DFT results

formula	space group	case	measured	theory	remark	calculated energy gap [eV]
ordered Ti₀.₅Zr₀.₅S₁.₅Se₀.₅	Cm, monoclinic	-	-	HSE	-	0.9
FeGa₂	Pmmm, orthorhombic	-	-	BLYP	-	0.0
YbHgSn	P63mc	-	-	HSE03	-	0.0
HfIr₂In	P4/mmm, tetragonal	-	-	GGA-PBEsol	-	0.0
ScCo₃B₂	P6/mmm, hexagonal	+1% axial strain in the [11-20] direction	-	HSE	-	0.0
BaSrTe2O6	R-3	-	-	HSE	-	5.0
Cu₂SnS₃	Cc, monoclinic	-1% axial strain in the [001] direction	-	HSE	-	0.5
AuTlBr₄	C2/m, monoclinic	-	-	rVV10	-	0.6
In₂GaF₅	I4mm, tetragonal	-	-	vdW-DF3-opt1	-	2.6
LiInTe₂	R-3m, rhombohedral	-	LiInTe2 (chalcopyrite, I-42d): band gap 1.46 eV	rSCAN	doubtful: the gap is so narrow that the bands may be crossed or inverted	0.0
TaIrRhAl	R3m, rhombohedral	-	-	HSE	-	0.0
Cs₃KRb₂Au₃F₃	Cm, monoclinic	-	-	CAM-B3LYP	-	4.0